{"formula": "clean InP(001)-(2×4) with surface heterodimers", "case": "neutral O atom on P's site, slab model with a 2.77 nm² lateral cell", "xc": "r²SCAN+rVV10", "average oxygen–host bond length (oxygen in the third atomic layer) [Å]": 2.30, "average oxygen–host bond distance in the fifth atomic layer [Å]": 2.29, "mean length of the O atom's bonds to the host (in the seventh atomic layer) [Å]": 2.29}